DFT results

crystal, case, functional, remark, result
amorphous InGaZnO4 of low density (5.24 g/cm³), "O atom (bonded to 1 In, 1 Ga and 1 Zn; 3.01 Å from the defect) at interstitial H (charge -1; as H on metal; nearest metals In at 1.8 Å, In at 2.8 Å, Ga at 3.0 Å, Zn at 3.2 Å and In at 3.3 Å)", HSE06 on r2SCAN geometries, such values missed their lab check; a learned potential made the glass; usually not the lowest form at this charge; includes a lasting rearrangement of the glass, quadrupole coupling C_Q of ¹⁷O 4.37 MHz
"amorphous multicomponent oxide with In, Ga and Zn cations in a mole ratio of 1:1:4", "O atom (neighbours Zn at 2.02 Å (which has 5 O), Zn at 2.04 Å (4 O), In at 2.11 Å (4 O), Zn at 2.19 Å (6 O); 2.56 Å from the defect) at interstitial H (charge -1; as H on metal; nearest metals Zn at 1.7 Å, In at 1.8 Å, Zn at 2.6 Å, Ga at 3.2 Å and Zn at 3.2 Å)", DFT (r2SCAN), such values missed their lab check; a learned potential made the glass; usually not the lowest form at this charge, quadrupole coupling C_Q of ¹⁷O 3.44 MHz; field-gradient asymmetry η 0.86